Simulation summary

compound & symmetry & functional & states at the Fermi level [per eV per atom] \\
\hline
Zr6ZnGa & P4/mmm & r2SCAN & 0.89 \\